{"formula": "free-standing HfO2 slab (parent phase: polar orthorhombic Pca21, orientation: (011), cation layers: 12)", "case": "polar axis: c, supercell: 1×2, negative-to-positive face transfer: 1 O²⁻ per 74 Å²", "xc": "r2SCAN+rVV10", "remark": "not checked against measurements", "surface stress along the 5.22 Å cell edge (tensile positive) [N/m]": -0.61, "tension-positive surface stress at right angles to the cell's 5.22 Å side [N/m]": 5.77, "magnitude of the surface shear stress along the 5.22 Å cell edge [N/m]": 0.28}